Relaxed structures from a DFT study of Pt on Ge's site at the Lomer edge dislocation in Ge (Fd-3m)

They can include metastable forms and reference structures, such as a clean host or a free molecule. Learned potentials proposed many of the starting structures, and made any amorphous part.

The defect in the dipole's cell (Ge559Pt), relaxed in r2SCAN:
560
Lattice="19.962 -20.1924 -2.0262 19.9653 20.1924 1.9898 0 0 16.0607" pbc="T T T"
Ge 20.038 -18.034 -0.018
Ge 18.157 -16.551 -0.018
Ge 22.145 -16.591 -0.021
Ge 20.484 -12.27 -0.019
Ge 24.497 -12.271 -0.023
Ge 16.582 -12.209 -0.015
Ge 12.65 -12.089 -0.012
Ge 14.655 -10.766 -0.014
Ge 18.556 -10.79 -0.017
Ge 22.496 -10.82 -0.022
Ge 26.567 -10.849 -0.025
Ge 8.646 -6.77 -0.008
Ge 12.638 -6.774 -0.012
Ge 16.518 -6.607 -0.014
Ge 20.394 -6.49 -0.022
Ge 24.431 -6.452 -0.024
Ge 28.565 -6.313 -0.027
Ge 32.668 -6.32 -0.032
Ge 10.643 -5.473 -0.01
Ge 6.782 -5.262 -0.008
Ge 14.504 -5.267 -0.012
Ge 18.355 -5.056 -0.017
Ge 22.337 -5.036 -0.022
Ge 26.407 -4.961 -0.023
Ge 34.819 -4.958 -0.032
Ge 30.624 -4.791 -0.031
Ge 9.4 -1.309 -0.009
Ge 11.893 -1.31 -0.01
Ge 5.635 -0.821 -0.004
Ge 15.66 -0.818 -0.013
Ge 1.603 -0.745 -0.002
Ge 19.705 -0.73 -0.007
Ge 23.755 -0.656 0.019
Ge 37.49 -0.692 -0.035
Ge 27.877 -0.621 -0.031
Ge 33.384 -0.557 -0.03
Ge 25.717 0.787 0.123
Ge 19.68 -19.443 1.99
Ge 22.329 -15.157 1.987
Ge 18.347 -15.132 1.99
Ge 20.387 -13.699 1.988
Ge 24.42 -13.738 1.984
Ge 16.51 -13.581 1.993
Ge 10.637 -9.43 1.998
Ge 14.658 -9.425 1.994
Ge 18.559 -9.395 1.991
Ge 22.499 -9.368 1.986
Ge 26.571 -9.345 1.983
Ge 30.61 -9.34 1.98
Ge 8.628 -8.101 1.999
Ge 12.651 -8.106 1.996
Ge 16.584 -7.979 1.993
Ge 20.488 -7.916 1.989
Ge 24.502 -7.92 1.984
Ge 28.586 -7.831 1.982
Ge 10.645 -4.173 1.998
Ge 6.871 -3.901 2
Ge 14.42 -3.905 1.996
Ge 18.175 -3.638 1.99
Ge 22.152 -3.609 1.986
Ge 26.286 -3.498 1.984
Ge 34.953 -3.496 1.977
Ge 30.632 -3.269 1.981
Ge 8.873 -2.597 1.998
Ge 12.418 -2.6 1.997
Ge 5.192 -2.217 2.003
Ge 16.099 -2.22 1.992
Ge 20.053 -2.155 1.989
Ge 24.069 -2.133 1.988
Ge 37.148 -2.111 1.973
Ge 28.292 -2.008 1.985
Ge 32.981 -1.977 1.977
Ge 8.274 1.972 2.002
Ge 13.021 1.972 1.995
Ge 4.101 2.113 2.006
Ge 17.205 2.122 1.992
Ge 21.282 2.219 1.989
Pt 25.022 2.186 1.983
Ge 36.044 2.222 1.975
Ge 28.792 2.566 1.978
Ge 32.353 2.608 1.979
Ge 10.645 3.239 1.998
Ge 6.3 3.496 2.001
Ge 14.994 3.497 1.994
Ge 19.123 3.614 1.99
Ge 23.156 3.751 1.986
Ge 26.738 3.82 1.976
Ge 34.363 3.907 1.977
Ge 30.56 4.168 1.979
Ge 8.619 7.826 1.999
Ge 12.67 7.825 1.996
Ge 16.75 7.924 1.992
Ge 20.748 7.943 1.987
Ge 24.66 7.986 1.983
Ge 28.584 8.104 1.982
Ge 10.645 9.332 1.998
Ge 14.682 9.343 1.995
Ge 18.743 9.386 1.991
Ge 22.688 9.407 1.984
Ge 26.583 9.431 1.983
Ge 30.601 9.425 1.98
Ge 24.736 13.587 1.983
Ge 16.829 13.741 1.993
Ge 20.86 13.704 1.989
Ge 22.898 15.137 1.987
Ge 18.919 15.161 1.99
Ge 25.704 0.78 3.844
Ge 20.043 -18.034 3.997
Ge 22.148 -16.59 3.995
Ge 18.164 -16.55 3.997
Ge 20.484 -12.271 3.997
Ge 24.498 -12.271 3.992
Ge 16.582 -12.21 4
Ge 12.649 -12.092 4.001
Ge 14.654 -10.767 4
Ge 18.556 -10.791 3.999
Ge 22.495 -10.82 3.993
Ge 26.568 -10.849 3.99
Ge 8.646 -6.772 4.007
Ge 12.638 -6.775 4.003
Ge 16.518 -6.608 4.001
Ge 20.393 -6.49 3.998
Ge 24.43 -6.453 3.992
Ge 28.565 -6.314 3.991
Ge 32.668 -6.319 3.989
Ge 10.643 -5.474 4.005
Ge 6.782 -5.262 4.008
Ge 14.504 -5.267 4.003
Ge 18.355 -5.056 3.998
Ge 22.337 -5.036 3.995
Ge 26.407 -4.962 3.99
Ge 34.819 -4.957 3.986
Ge 30.624 -4.792 3.992
Ge 9.4 -1.309 4.005
Ge 11.893 -1.31 4.004
Ge 5.636 -0.819 4.011
Ge 15.658 -0.818 3.997
Ge 1.603 -0.744 4.013
Ge 19.702 -0.732 3.986
Ge 23.749 -0.664 3.961
Ge 37.49 -0.691 3.98
Ge 27.872 -0.619 4
Ge 33.383 -0.556 3.983
Ge 7.864 0.556 4.009
Ge 13.428 0.556 4.002
Ge 3.759 0.695 4.013
Ge 17.537 0.697 3.995
Ge 21.586 0.768 3.975
Ge 35.611 0.822 3.982
Ge 29.361 1.284 3.985
Ge 31.851 1.312 3.986
Ge 10.644 4.775 4.006
Ge 6.432 4.958 4.009
Ge 14.853 4.959 4.002
Ge 18.912 5.046 3.995
Ge 22.84 5.113 3.992
Ge 26.698 5.24 3.977
Ge 34.462 5.268 3.983
Ge 30.591 5.471 3.985
Ge 8.591 6.307 4.007
Ge 12.694 6.306 4.004
Ge 16.821 6.457 4.001
Ge 20.822 6.538 4.009
Ge 24.709 6.62 3.997
Ge 28.581 6.75 3.971
Ge 32.592 6.769 3.982
Ge 14.686 10.845 4.003
Ge 18.75 10.831 4.002
Ge 22.692 10.8 3.993
Ge 26.589 10.771 3.99
Ge 24.665 12.217 3.992
Ge 16.75 12.278 4.003
Ge 20.763 12.278 3.997
Ge 12.675 12.359 4.005
Ge 19.102 16.595 3.999
Ge 23.084 16.554 3.995
Ge 21.206 18.039 3.996
Ge 25.158 2.195 5.9
Ge 19.681 -19.442 6.005
Ge 22.33 -15.156 6.003
Ge 18.35 -15.132 6.006
Ge 20.389 -13.698 6.004
Ge 24.421 -13.738 6
Ge 16.514 -13.58 6.009
Ge 10.634 -9.439 6.009
Ge 14.657 -9.427 6.008
Ge 18.557 -9.396 6.008
Ge 22.498 -9.368 6.002
Ge 26.57 -9.345 5.999
Ge 30.611 -9.34 5.996
Ge 8.63 -8.102 6.015
Ge 12.648 -8.111 6.008
Ge 16.583 -7.98 6.008
Ge 20.487 -7.917 6.006
Ge 24.501 -7.92 5.999
Ge 28.586 -7.831 5.998
Ge 10.646 -4.172 6.012
Ge 6.872 -3.901 6.014
Ge 14.421 -3.905 6.01
Ge 18.178 -3.633 6.001
Ge 22.167 -3.579 5.986
Ge 26.287 -3.498 5.998
Ge 34.952 -3.493 5.992
Ge 30.631 -3.26 6.004
Ge 8.875 -2.597 6.013
Ge 12.419 -2.598 6.012
Ge 5.193 -2.217 6.018
Ge 16.099 -2.217 6.006
Ge 20.056 -2.142 5.997
Ge 24.099 -2.095 5.99
Ge 37.148 -2.109 5.987
Ge 28.279 -2.001 6.011
Ge 32.982 -1.973 5.993
Ge 8.274 1.972 6.016
Ge 13.018 1.971 6.009
Ge 4.103 2.114 6.021
Ge 17.19 2.114 6.003
Ge 21.214 2.161 5.992
Ge 36.056 2.221 5.989
Ge 28.828 2.59 5.984
Ge 32.376 2.601 5.992
Ge 10.644 3.239 6.013
Ge 6.301 3.496 6.016
Ge 14.989 3.495 6.008
Ge 19.105 3.605 6
Ge 23.089 3.648 5.963
Ge 26.821 3.892 5.989
Ge 34.378 3.907 5.991
Ge 30.598 4.168 5.991
Ge 8.619 7.826 6.015
Ge 12.671 7.825 6.012
Ge 16.752 7.922 6.01
Ge 20.749 7.944 6.016
Ge 24.664 7.992 6.002
Ge 28.576 8.087 5.988
Ge 10.646 9.332 6.014
Ge 14.683 9.343 6.012
Ge 18.742 9.387 6.015
Ge 22.688 9.408 6.002
Ge 26.588 9.432 5.999
Ge 30.594 9.414 5.987
Ge 24.736 13.587 5.999
Ge 16.83 13.742 6.011
Ge 20.86 13.704 6.005
Ge 22.899 15.138 6.003
Ge 18.919 15.161 6.006
Ge 20.044 -18.034 8.013
Ge 22.149 -16.591 8.01
Ge 18.166 -16.55 8.013
Ge 20.485 -12.27 8.013
Ge 24.498 -12.271 8.008
Ge 16.584 -12.208 8.017
Ge 12.652 -12.091 8.019
Ge 14.656 -10.766 8.017
Ge 18.557 -10.789 8.017
Ge 22.496 -10.82 8.01
Ge 26.568 -10.849 8.006
Ge 8.649 -6.771 8.022
Ge 12.636 -6.78 8.018
Ge 16.519 -6.607 8.015
Ge 20.399 -6.478 8.006
Ge 24.428 -6.45 8.006
Ge 28.564 -6.312 8.006
Ge 32.667 -6.317 8.005
Ge 10.645 -5.473 8.02
Ge 6.784 -5.263 8.022
Ge 14.504 -5.269 8.018
Ge 18.356 -5.05 8.012
Ge 22.346 -5.016 8.003
Ge 26.404 -4.961 8.007
Ge 34.817 -4.954 7.999
Ge 30.621 -4.788 8.008
Ge 9.4 -1.309 8.021
Ge 11.893 -1.31 8.02
Ge 5.636 -0.82 8.026
Ge 15.656 -0.82 8.014
Ge 1.603 -0.744 8.028
Ge 19.692 -0.741 8.009
Ge 23.731 -0.688 8.001
Ge 37.491 -0.69 7.995
Ge 27.84 -0.566 7.998
Ge 33.386 -0.553 7.999
Ge 7.865 0.556 8.024
Ge 13.427 0.556 8.016
Ge 3.76 0.696 8.028
Ge 17.533 0.697 8.011
Ge 21.575 0.757 8.004
Ge 25.612 0.818 7.974
Ge 35.613 0.824 7.997
Ge 29.36 1.311 7.998
Ge 31.852 1.313 8
Ge 10.646 4.775 8.021
Ge 6.434 4.958 8.024
Ge 14.858 4.956 8.017
Ge 18.922 5.034 8.01
Ge 22.906 5.05 7.994
Ge 26.737 5.258 8
Ge 34.467 5.268 8
Ge 30.604 5.471 7.999
Ge 8.592 6.307 8.023
Ge 12.698 6.305 8.02
Ge 16.83 6.452 8.015
Ge 20.863 6.491 8.006
Ge 24.732 6.611 8.003
Ge 28.603 6.764 8.001
Ge 32.6 6.772 7.999
Ge 14.687 10.845 8.021
Ge 18.751 10.832 8.021
Ge 22.694 10.8 8.009
Ge 26.592 10.769 8.008
Ge 24.667 12.216 8.007
Ge 16.75 12.278 8.021
Ge 20.764 12.278 8.013
Ge 12.676 12.359 8.023
Ge 19.102 16.597 8.013
Ge 23.085 16.556 8.01
Ge 21.207 18.04 8.01
Ge 19.681 -19.443 10.02
Ge 22.331 -15.157 10.018
Ge 18.35 -15.132 10.021
Ge 20.389 -13.699 10.019
Ge 24.422 -13.739 10.015
Ge 16.513 -13.581 10.024
Ge 10.635 -9.438 10.032
Ge 14.659 -9.426 10.026
Ge 18.561 -9.388 10.022
Ge 22.497 -9.365 10.017
Ge 26.57 -9.344 10.013
Ge 30.611 -9.34 10.01
Ge 8.631 -8.101 10.029
Ge 12.65 -8.109 10.029
Ge 16.585 -7.976 10.025
Ge 20.494 -7.904 10.02
Ge 24.5 -7.917 10.015
Ge 28.585 -7.831 10.012
Ge 10.646 -4.172 10.028
Ge 6.872 -3.901 10.029
Ge 14.42 -3.905 10.025
Ge 18.176 -3.635 10.021
Ge 22.161 -3.588 10.016
Ge 26.276 -3.497 10.014
Ge 34.95 -3.492 10.007
Ge 30.616 -3.246 10.01
Ge 8.874 -2.596 10.028
Ge 12.419 -2.599 10.027
Ge 5.193 -2.217 10.033
Ge 16.099 -2.218 10.022
Ge 20.052 -2.146 10.02
Ge 24.085 -2.104 10.017
Ge 37.147 -2.108 10.003
Ge 28.244 -1.972 10.013
Ge 32.978 -1.97 10.007
Ge 8.275 1.972 10.032
Ge 13.019 1.971 10.025
Ge 4.104 2.113 10.036
Ge 17.19 2.113 10.021
Ge 21.211 2.157 10.017
Ge 25.159 2.217 10.013
Ge 36.058 2.221 10.005
Ge 28.833 2.596 10.009
Ge 32.378 2.6 10.009
Ge 10.645 3.239 10.028
Ge 6.302 3.496 10.032
Ge 14.99 3.495 10.025
Ge 19.105 3.603 10.02
Ge 23.087 3.644 10.016
Ge 26.831 3.901 10.012
Ge 34.38 3.906 10.007
Ge 30.604 4.172 10.009
Ge 8.62 7.825 10.03
Ge 12.674 7.824 10.027
Ge 16.757 7.917 10.023
Ge 20.77 7.915 10.017
Ge 24.664 7.979 10.013
Ge 28.589 8.095 10.012
Ge 10.647 9.331 10.029
Ge 14.688 9.339 10.026
Ge 18.757 9.369 10.021
Ge 22.693 9.401 10.015
Ge 26.59 9.425 10.013
Ge 30.602 9.421 10.01
Ge 24.738 13.588 10.013
Ge 16.827 13.747 10.024
Ge 20.861 13.707 10.019
Ge 22.9 15.139 10.017
Ge 18.919 15.163 10.02
Ge 20.044 -18.035 12.028
Ge 18.165 -16.55 12.028
Ge 22.148 -16.591 12.025
Ge 20.484 -12.27 12.027
Ge 24.497 -12.271 12.022
Ge 16.582 -12.209 12.03
Ge 12.648 -12.093 12.036
Ge 14.654 -10.767 12.034
Ge 18.556 -10.789 12.028
Ge 22.495 -10.82 12.024
Ge 26.567 -10.85 12.02
Ge 8.647 -6.771 12.037
Ge 12.64 -6.773 12.034
Ge 16.52 -6.604 12.033
Ge 20.401 -6.476 12.031
Ge 24.429 -6.45 12.024
Ge 28.565 -6.311 12.019
Ge 32.669 -6.319 12.012
Ge 10.643 -5.473 12.036
Ge 6.783 -5.262 12.037
Ge 14.505 -5.265 12.034
Ge 18.357 -5.049 12.032
Ge 22.347 -5.015 12.032
Ge 26.405 -4.959 12.022
Ge 34.819 -4.957 12.012
Ge 30.622 -4.788 12.013
Ge 9.401 -1.309 12.036
Ge 11.893 -1.31 12.035
Ge 5.637 -0.82 12.041
Ge 15.657 -0.82 12.03
Ge 1.604 -0.745 12.043
Ge 19.693 -0.741 12.031
Ge 23.733 -0.685 12.031
Ge 37.492 -0.691 12.01
Ge 27.841 -0.566 12.028
Ge 33.387 -0.554 12.015
Ge 7.865 0.556 12.039
Ge 13.427 0.556 12.033
Ge 3.76 0.695 12.043
Ge 17.533 0.697 12.03
Ge 21.575 0.758 12.032
Ge 35.614 0.824 12.012
Ge 29.361 1.311 12.02
Ge 31.853 1.313 12.018
Ge 10.646 4.774 12.037
Ge 6.434 4.958 12.04
Ge 14.858 4.956 12.033
Ge 18.923 5.034 12.03
Ge 22.907 5.051 12.036
Ge 26.739 5.259 12.022
Ge 34.467 5.267 12.015
Ge 30.604 5.47 12.02
Ge 8.593 6.306 12.037
Ge 12.698 6.305 12.035
Ge 16.831 6.452 12.031
Ge 20.863 6.492 12.03
Ge 24.733 6.611 12.025
Ge 28.605 6.765 12.023
Ge 32.6 6.771 12.016
Ge 14.689 10.843 12.032
Ge 18.752 10.831 12.022
Ge 22.694 10.8 12.02
Ge 26.592 10.77 12.018
Ge 24.667 12.216 12.02
Ge 16.75 12.278 12.026
Ge 20.764 12.278 12.023
Ge 12.678 12.356 12.034
Ge 19.101 16.596 12.028
Ge 23.085 16.555 12.025
Ge 21.206 18.04 12.025
Ge 25.614 0.82 12.055
Ge 19.68 -19.444 14.036
Ge 22.329 -15.157 14.033
Ge 18.346 -15.133 14.037
Ge 20.387 -13.699 14.034
Ge 24.42 -13.739 14.03
Ge 16.51 -13.58 14.039
Ge 10.637 -9.43 14.043
Ge 14.657 -9.425 14.04
Ge 18.557 -9.395 14.035
Ge 22.498 -9.368 14.031
Ge 26.571 -9.345 14.027
Ge 30.611 -9.34 14.024
Ge 8.628 -8.101 14.045
Ge 12.651 -8.105 14.041
Ge 16.583 -7.978 14.039
Ge 20.488 -7.916 14.033
Ge 24.501 -7.92 14.03
Ge 28.586 -7.831 14.026
Ge 10.646 -4.172 14.043
Ge 6.872 -3.902 14.045
Ge 14.423 -3.902 14.042
Ge 18.18 -3.631 14.04
Ge 22.171 -3.576 14.049
Ge 26.288 -3.497 14.03
Ge 34.955 -3.496 14.022
Ge 30.634 -3.261 14.017
Ge 8.874 -2.597 14.044
Ge 12.419 -2.599 14.043
Ge 5.192 -2.217 14.049
Ge 16.101 -2.216 14.04
Ge 20.057 -2.141 14.044
Ge 24.101 -2.089 14.046
Ge 37.149 -2.11 14.018
Ge 28.28 -2 14.016
Ge 32.984 -1.974 14.021
Ge 8.274 1.971 14.047
Ge 13.019 1.971 14.041
Ge 17.192 2.114 14.039
Ge 21.216 2.163 14.043
Ge 36.057 2.221 14.021
Ge 28.83 2.589 14.034
Ge 32.378 2.6 14.027
Ge 10.645 3.238 14.044
Ge 6.301 3.495 14.047
Ge 14.99 3.495 14.042
Ge 19.106 3.605 14.042
Ge 26.825 3.894 14.033
Ge 34.379 3.906 14.023
Ge 30.599 4.167 14.027
Ge 8.619 7.825 14.045
Ge 12.671 7.824 14.042
Ge 16.752 7.921 14.037
Ge 20.749 7.944 14.019
Ge 24.664 7.993 14.025
Ge 28.577 8.088 14.035
Ge 10.646 9.331 14.043
Ge 14.684 9.341 14.039
Ge 18.742 9.386 14.027
Ge 22.688 9.408 14.028
Ge 26.589 9.433 14.027
Ge 30.596 9.416 14.032
Ge 24.737 13.587 14.028
Ge 16.83 13.742 14.037
Ge 20.861 13.704 14.033
Ge 22.899 15.138 14.031
Ge 18.919 15.162 14.035
Ge 4.103 2.113 14.051
Ge 25.163 2.2 14.125
Ge 23.092 3.65 14.068
Ge 13.428 0.556 16.048
Ge 17.538 0.698 16.048
Ge 35.612 0.821 16.027
Ge 29.364 1.284 16.034
Ge 31.852 1.312 16.033
Ge 14.853 4.959 16.048
Ge 18.912 5.047 16.044
Ge 22.842 5.114 16.039
Ge 26.703 5.245 16.043
Ge 34.463 5.268 16.031
Ge 30.591 5.47 16.034
Ge 12.694 6.306 16.05
Ge 16.821 6.457 16.045
Ge 20.824 6.538 16.027
Ge 24.712 6.621 16.031
Ge 32.592 6.769 16.034
Ge 14.687 10.845 16.046
Ge 18.75 10.831 16.041
Ge 22.692 10.8 16.037
Ge 26.589 10.771 16.036
Ge 24.664 12.217 16.035
Ge 16.75 12.277 16.045
Ge 20.762 12.278 16.04
Ge 12.676 12.359 16.048
Ge 19.103 16.594 16.044
Ge 23.085 16.554 16.04
Ge 21.206 18.039 16.041
Ge 7.864 0.556 16.055
Ge 3.758 0.695 16.059
Ge 21.588 0.771 16.062
Ge 10.643 4.775 16.051
Ge 6.432 4.958 16.055
Ge 8.591 6.306 16.052
Ge 28.585 6.754 16.051
